First-principles data

Formula  Case  Theory  Remark  Result
gaseous CoCl(CO)  name: carbonylchlorocobalt  binary-encounter-Bethe (BEB) theory on Hartree-Fock orbitals with an ωB97M-V threshold  not checked against measurements  total ionisation cross section σ_ion for 10 eV electrons 0.0568 Å²; total ionisation cross section σ_ion for 12 eV electrons 0.373 Å²; total ionisation cross section σ_ion for 15 eV electrons 1.32 Å²
non-crystalline In–Ga–Zn oxide with [In]:[Ga]:[Zn] = 4:1:1  O atom (bonded to 4 In; 3.80 Å from the defect) at interstitial H (charge +1; as a hydroxyl; nearest metals In at 2.7 Å, Zn at 2.7 Å, Zn at 2.8 Å, In at 2.8 Å and In at 2.9 Å)  r2SCAN  not checked against measurements; a learned potential made the glass; without the cell's charged background, about 0.2 eV higher per unit of positive charge; with the core hole its sign may differ  initial-state O 1s binding energy relative to the average for oxygen in the defect-free film 0.48 eV; O 1s binding energy shift in the initial-state approximation, relative to the same atom without the defect 0.03 eV
Sb_2 on hydroxylated m-HfO2(-111) (2.3 terminal and 2.3 bridging OH groups per nm²)  most stable configuration found, no reaction with the surface  r2SCAN+rVV10  this method missed its lab check  energy gain per atom on clustering of isolated adatoms (positive if clustering is favorable) 1.09 eV; adatom detachment energy (one atom, final state an isolated adatom) 2.18 eV; average energy per atom needed to remove all atoms of the cluster from the surface to vacuum as free atoms 1.98 eV
one Si atom on free-standing monolayer h-BN with a four-atom hole (one B and its three neighbours)  -  RPBE-D3(0) on r2SCAN+rVV10 geometries  r2SCAN+rVV10 missed the one such barrier measured; bonds of the sheet break open; partly strain, at r2SCAN+rVV10's lattice constant  energy at the translocation transition state referenced to the gas-phase atom -0.89 eV; energy relative to an adatom on the pristine sheet, at the transition state for passing through -0.23 eV
m-zirconium(IV) oxide  Ge–Nb defect pair (Ge_Zr–Nb_Zr), charge-state-specific ground-state geometry  DD-r2SCAN  its two charges lie on unlike sites or axes; not checked against measurements  charge-state transition level (+/-) referenced to the VBM 4.17 eV; pressure coefficient of ε(+1/-1) − E_V 45 meV/GPa; pressure dependence of the (+1/-1) level depth below E_C, d(E_C − E_T)/dP -43 meV/GPa
amorphous In-Ga-Zn oxide (In:Ga:Zn = 2:1:2)  O atom (bonded to 1 In and 3 Zn; 2.96 Å from the defect) at two interstitial H from a split H2 (charge 0; as one H on metal and a hydroxyl; the metals nearest to either H are Zn at 1.6 Å, In at 2.7 Å, In at 2.8 Å, Zn at 2.8 Å and In at 3.1 Å)  r2SCAN  such values missed their lab check; a learned potential made the glass; the sign means little, as η is near 1  ¹⁷O C_Q -3.31 MHz; η (EFG) 0.97
OH-terminated α-Al2O3(0001) with 15.3 bridging OH nm⁻²  band of the antisymmetric Al-O stretch of OH bonded to three Al (mixed with the skeletal bend at Al bonded to six O; one mode per cell) at the reacting site after the step O-SiMe3* + AlMe3 → O-AlMe2* + SiMe4 (earlier: SiMe3(NMe2) binds at O-H and loses NMe2 as HNMe2), slab model with a cell area of 1.4 nm²  rev-vdW-DF2  such values missed their lab check in r2SCAN+rVV10; the product may have lower forms; less sure, as it couples to atoms that were held  vibrational frequency in the harmonic approximation 620 cm^-1
titanium diffusion in bulk face-centered cubic iridium  -  PBEsol  the same calculation in r2SCAN missed its lab check  activation energy for migration of the Ti–vacancy pair on Ir sites 2.97 eV